Computed values

## amorphous In-Ga-Zn oxide (In:Ga:Zn = 1:3:6), Zn atom (bonded to 4 O; 2.51 Å from the defect) at an O vacancy (charge +2; the missing O was bonded to 1 Ga and 3 Zn; nearest metals Zn at 2.2 Å, Ga at 2.3 Å, Zn at 2.5 Å, Zn at 2.6 Å and Ga at 3.1 Å)
r²SCAN results
remark: such values missed their lab check; a learned potential made the glass; includes a lasting rearrangement of the glass; the sign means little, as η is near 1
quadrupole coupling C_Q of ⁶⁷Zn: -23.4 MHz
field-gradient asymmetry η: 0.95

## amorphous GaZnO_x (Ga/Zn = 1/1), Zn atom (bonded to 4 O; 3.61 Å from the defect) at interstitial H (charge -1; as H on metal; nearest metals Zn at 1.7 Å, Zn at 1.8 Å, Zn at 2.3 Å, Zn at 2.4 Å and Zn at 2.7 Å)
LAK on r2SCAN geometries results
remark: such values missed their lab check; a learned potential made the glass; usually not the lowest form at this charge; includes a lasting rearrangement of the glass
quadrupole coupling C_Q of ⁶⁷Zn: -18.7 MHz